Formula	Space group	Case	Method	Remark	Result
ZrHfO$_{4}$	Pc, #7	hydrogen-carbon pair (H$_\text{i}$–C$_\text{O}$), polar orthorhombic phase, Hf and Zr in alternate (001) planes, charge +3, on the O site with 2 Zr at 2.04 to 2.16 Å and 1 Hf at 2.13 Å, atom: Zr with 6 O at 2.01 to 2.28 Å, 1 H at 2.42 Å and 1 C at 2.54 Å, 2.3 Å from the defect	r²SCAN ΔSCF	such values missed their lab check, which had only other elements	E$_{B}$(Zr 3d) − E$_{B}$(Zr 3d, perfect crystal) 0.87 eV; initial-state Zr 3d binding-energy shift with respect to the pristine crystal 0.93 eV; final-state term of the Zr 3d CLS (referenced to the defect-free bulk) -0.06 eV
monoclinic ZrO2	P21/c	F on O's site next to Ge on Zr's site, charge -1, on the O site with 3 Zr at 2.05 to 2.16 Å, atom: Zr with 6 O at 2.05 to 2.25 Å and 1 F at 2.21 Å, 2.2 Å from the defect	PBEsol ΔSCF on r²SCAN geometries	such values missed their lab check, which had only other elements	E$_{B}$(Zr 3d) − E$_{B}$(Zr 3d, perfect crystal) -0.11 eV